Simulation summary

According to r²SCAN, Be on Al's site next to a vacancy of As in zinc-blende AlAs (F-43m) (charge +2, C3v symmetry) has a Be–As separation averaged over 3 neighbours of the defect's beryllium atom (64-site supercell, single-k-point sampling) of 2.214 angstrom and a total spin magnetic moment of 0 μB.